substitutional CN on the Se site in a freestanding 2H-WSe₂ monolayer | rev-vdW-DF2 | favoured charge state q for EF in the middle of the gap: 0.00 e